Simulation summary

According to ωB97M-V/SMD//B3LYP-D4, the third transition state in the aqueous cleavage of the Hf-O bond of Hf(OH)3-OTi(OH)3 (a cluster model of doped or mixed HfO2) by HCl (3 further explicit waters, etchant at 1 mol/L, its parts already together, a path on which the metal first binds the new group; at this point: Hf-O breaks) has a Wiberg bond order between the central Hf and the leaving O of 0.10 and an IAO charge q(O) of the leaving atom of -0.69 e.